According to DFT-r2SCAN, trigonal SnGe5 (P3m1) (at 3 GPa) has a lattice parameter a of 4.065 Å, a c lattice constant of 9.983 Å, a crystal density of 5.601 g/cc, a nearest-neighbor distance averaged over all atoms of 2.453 Å, a minimum first-shell distance around Sn of 2.545 Å and a longest Sn–neighbour distance in the first coordination sphere of 2.611 Å.
According to DFT-r2SCAN, ZnMg3SeTe3 (Pmm2) has a lattice parameter a of 4.403 Å, a b-axis length of 8.943 Å, a c lattice constant of 6.212 Å, a crystal density of 4.073 g/cc, a nearest-neighbor distance averaged over all atoms of 2.641 Å and an average distance from Te to its 4 nearest neighbors of 2.758 Å.
Experiment gives NiSn (P63/mmc) a = 4.048, c = 5.123 Å (NiAs type, 298 K). According to DFT-r2SCAN, hexagonal NiSn (P6_3/mmc) has a lattice parameter a of 3.947 Å, a c lattice constant of 5.041 Å, a crystal density of 8.664 g/cc, a nearest-neighbor distance averaged over all atoms of 2.562 Å and an average distance from Ni to its 8 nearest neighbors of 2.583 Å.
At the DFT-r2SCAN level, orthorhombic TiNb2TaC4 (Pmmm) shows a lattice parameter a of 3.140 Å, a b-axis length of 4.448 Å, a c lattice constant of 6.279 Å, a crystal density of 8.762 g/cc and a nearest-neighbor distance averaged over all atoms of 2.209 Å.